First-principles data

crystal & symmetry & system & functional & result & experiment \\
\hline
monoclinic GdCu3O3 & #13 & - & r2SCAN+rVV10 & density 6.59 g/cm³; energy above competing phases 62 meV/atom; cohesive energy 5.24 eV/atom & - \\
tetragonal Zr2AlSb2 & #129 & - & r2SCAN+rVV10 & density 6.63 g/cm³; energy above competing phases 149 meV/atom; cohesive energy 4.83 eV/atom; states at Fermi level 0.61 per eV per atom & - \\
MnAuSi2 & Pmmn & - & r2SCAN & density 9.68 g/cm³; energy above competing phases 68 meV/atom; cohesive energy 4.13 eV/atom; states at Fermi level 0.22 per eV per atom & - \\
cubic CsFeO2 & #198 & - & r2SCAN+U & density 4.84 g/cm³; energy above competing phases -106 meV/atom & - \\
monoclinic GaMoO2 & #11 & - & r2SCAN & density 6.71 g/cm³; energy above competing phases 180 meV/atom; cohesive energy 5.07 eV/atom; states at Fermi level 0.25 per eV per atom & - \\
rhombohedral Sn2IrO6 & #166 & - & r2SCAN+rVV10 & density 7.98 g/cm³; energy above competing phases 258 meV/atom; cohesive energy 4.89 eV/atom; states at Fermi level 0.21 per eV per atom & - \\
monoclinic In2AlO4 & #10 & - & r2SCAN & density 6.19 g/cm³; energy above competing phases 49 meV/atom; cohesive energy 5.06 eV/atom; states at Fermi level 0.03 per eV per atom & - \\
inverse spinel NiGa2O4 & #74 & - & r2SCAN+U & density 6.16 g/cm³ & - \\
monoclinic NaMnMoO4F & #15 & - & r2SCAN & density 3.82 g/cm³; energy above competing phases 13 meV/atom; cohesive energy 5.12 eV/atom & - \\
monoclinic NiPd3Au6 & #12 & - & r2SCAN & density 16.08 g/cm³; cohesive energy 3.80 eV/atom; states at Fermi level 0.346 per eV per atom & - \\
AuIrO4 & P21/c & - & r2SCAN & density 11.37 g/cm³; cohesive energy 4.13 eV/atom; states at Fermi level 0.314 per eV per atom & - \\
hexagonal Mg4HgO5 & #194 & - & r2SCAN+rVV10 & density 5.91 g/cm³; energy above competing phases 22 meV/atom; cohesive energy 4.71 eV/atom & - \\
orthorhombic Sr5P2O2 & #57 & - & r2SCAN & density 3.96 g/cm³; energy above competing phases 52 meV/atom; cohesive energy 4.37 eV/atom & - \\
triclinic Ni2Sb2Te5 & #1 & - & r2SCAN+rVV10 & density 6.80 g/cm³; energy above competing phases 39 meV/atom; cohesive energy 3.28 eV/atom; states at Fermi level 0.29 per eV per atom & - \\
monoclinic PdHf2O5 & #10 & - & r2SCAN & density 8.95 g/cm³; energy above competing phases 142 meV/atom; cohesive energy 6.73 eV/atom & - \\
Br3F5 & Cm & - & r2SCAN+rVV10 & density 3.93 g/cm³; energy above competing phases 17 meV/atom; cohesive energy 1.89 eV/atom & - \\
YZr2Te3 & Pmmn & - & r2SCAN+rVV10 & density 6.99 g/cm³; energy above competing phases 186 meV/atom; cohesive energy 5.05 eV/atom; states at Fermi level 0.15 per eV per atom & - \\
monoclinic CuIn3Te5 & #5 & - & r2SCAN+rVV10 & density 5.85 g/cm³; energy above competing phases -2 meV/atom; cohesive energy 3.12 eV/atom & CuIn3Te5 (sphalerite, F-43m): density = 5.94 g/cm³ (directly measured, not X-ray) \\
monoclinic GeSb2Se5 & #14 & no spin & r2SCAN+rVV10 & density 5.22 g/cm³; cohesive energy 3.17 eV/atom & - \\
tetragonal TiBe6 & #139 & - & r2SCAN & density 2.63 g/cm³; energy above competing phases 121 meV/atom; cohesive energy 4.02 eV/atom; states at Fermi level 0.31 per eV per atom & - \\
trigonal La7Ti4OsO21 & #165 & - & r2SCAN+U & density 6.78 g/cm³; energy above competing phases 28 meV/atom & - \\
cubic Pd2HgPb & #225 & - & r2SCAN & density 13.70 g/cm³; energy above competing phases 56 meV/atom; cohesive energy 3.07 eV/atom; states at Fermi level 0.31 per eV per atom & - \\
monoclinic Ti2FeCoSi & #8 & - & r2SCAN & density 6.08 g/cm³; energy above competing phases 92 meV/atom; cohesive energy 5.18 eV/atom; states at Fermi level 0.68 per eV per atom & - \\
triclinic Cu5InTe4 & #1 & - & r2SCAN+rVV10 & density 6.71 g/cm³; energy above competing phases 67 meV/atom; cohesive energy 3.44 eV/atom & - \\